DFT results

Cu₈Mg₃Sc (P3m1, trigonal) was studied in r²SCAN, where its unscreened Drude ħω_p equals 4.70 eV, its lowest bare plasma energy over all polarisations equals 3.75 eV, its lowest-energy plasmon equals 11.63 eV, its negative of the ratio of the real to the imaginary part of the permittivity at 633 nm equals 0.80, its solar absorptance at zero transmittance equals 25 % and its VLT (10 nm film) equals 28 %.